LDA on PBEsol geometries run on HfSi in Pnma, randomly placed Si atoms on Hf sites, 6.2 per 100 lattice sites, or 12% of the Hf sites (remark: many defects may have changed form on relaxing; not fully relaxed) finished: electronic density of states at the Fermi energy, N(EF) = 0.36 states/(eV atom)
LDA run on Ti-doped antipolar orthorhombic Pbca ZrO2 with 6.25% of the cation sites occupied by Ti, +1% biaxial strain relative to the polar phase's (001) plane, lowest-energy orientation for this phase, one Zr30Ti2O64 SQS cell (remark: not checked against measurements) finished: energy relative to the polar orthorhombic Pca2_1 film = -13.2 meV per formula unit
r2SCAN+rVV10 run on bare Cu(111), reaction Hf(OtBu)4 → Hf(OtBu)3* + OtBu* (Hf(OtBu)4 = tetrakis(tert-butoxo)hafnium) at a full inhibitor layer of 3-hexyne (bound by hexyne → C6H9* + ½ H2; 2.7 per nm²), 1.48 nm² cell (remark: not checked against measurements) finished: reaction energy to the adsorbed products, relative to the separated reactants = 2.72 eV
HSE06 ΔSCF run on SiO2 on the polar faces of 4H-SiC (model 3), Si atom (bonded to 4 C at 1.86 to 1.99 Å; 0.8 Å into the 4H-SiC from the interface at the Si face (0001) of 4H-SiC) in a stack (remark: atoms' shifts narrowly missed their lab check; one small model of the interface; the frozen core made Si's shifts 12% too large in test molecules) finished: ΔBE(Si 2p) vs. the 4H-SiC interior mean = -0.08 eV
RPBE run on a single Co adatom on one layer of pseudomorphic Rh on Ru(0001) (remark: the same calculation in r2SCAN+rVV10 missed its lab check on metal adatoms; the added element's arrangement is assumed) finished: Ead, free-atom reference (negative for exothermic adsorption) = -3.103 eV
PBEsol run on cation-codoped polar orthorhombic HfO2 containing La (3.12% of cation sites) and Nb (3.12% of cation sites), mechanically free, single Hf30LaNbO64 SQS, monodomain, long axis as 1, polarization as 3, sign of P taken from the fluorite reference (remark: not checked against measurements) finished: elastic constant C44 = 88 GPa, elastic constant C55 = 87 GPa, elastic constant C66 = 127 GPa
r2SCAN+rVV10 run on amorphous SiO2 surface with a coverage of 4.1 OH/nm², etch step (*O)2SiF2 + COF2(g) → (*O)SiF3 + *OCOF (COF2 breaking the Si-O back bond; once the site has reacted with 1 HF), fourfold-coordinated Si, initially 1.57/1.58 Å from its F neighbors and 1.59/1.61 Å from its O neighbors, 1.61 Å bond dissociates, 1.45 nm² simulation cell (remark: one patch of a glass that a learned potential made; one site of one small amorphous model; the surface is metastable, as it has a lower form) finished: Si-F distance at the transition state (a bond that the reaction forms) = 1.92 Å, O-C distance at the transition state (a bond that the reaction forms) = 1.66 Å, scissile F–C bond length in the transition structure = 1.61 angstrom, scissile Si–O bond length in the transition structure = 1.74 angstrom, lower limit on the imaginary-mode frequency νi at the saddle point = 297 cm^-1
CCSD(T)//ωB97X-D3(BJ) run on dissociative electron attachment to gas-phase Si2H5 yielding H⁻ and SiH3SiH (remark: not checked against measurements) finished: thermochemical threshold Eth(0 K) = 2.29 eV
a mean-field microkinetic model on optB88-vdW//rev-vdW-DF2 (worse than guessing on published processes) run on thermal ALD of Ir on Ir(111) using Ir(Me-amd)(CO)2 and H2O, doses: 10 Pa for 2 s then 100 Pa for 10 s, with 5 s purges, Me-amd: N,N'-dimethylacetamidinate (remark: this model missed its lab check; the model has no sink for the precursor's carbon, so any that stays limits growth; near this end, growth that counts as self-limited may still rise with the dose) finished: ALD window lower temperature limit, 50–400 °C scan = 275 °C
LDA run on polar o-ZrO2 with 6.25% of the cations replaced by Lu and 1.56% of the O sites left vacant as compensation, mechanically free, single Zr30Lu2O63 SQS, monodomain, long axis as 1, polarization as 3, sign of P taken from the fluorite reference (remark: not checked against measurements) finished: elastic constant C44 = 80 GPa, elastic constant C55 = 82 GPa, elastic constant C66 = 116 GPa
r2SCAN+rVV10 run on AlN:Ti,C (rock salt, Ti cation fraction 4.17%, C anion fraction 4.17%), σ = 0, single SQS configuration, Al46Ti2C2N46 (remark: not checked against measurements) finished: lattice constant a = 4.054 angstrom
rev-vdW-DF2 run on SiBr3CH3 adsorbed on the Mo(110) surface finished: zero-point energy change on adsorption (ΔZPE) = -0.01 eV, q_ads (Bader) = -0.21 e, adsorption-induced work function change at a coverage of one adsorbate per 1.12 nm² = -1.42 eV, top harmonic vibrational frequency of the adsorbed species = 3037 cm^-1